{"formula": "NaBiTi₂O₆", "sg": "P4mm", "xc": "PBE+U", "ΔE (vs. R3 phase) [meV/atom]": -0.640}
{"formula": "2H-Si₀.₅Ge₀.₅", "xc": "PW91", "remark": "doubtful: it includes the strain energy of another functional's geometry", "ΔE (vs. R3 phase) [meV/atom]": -143.0}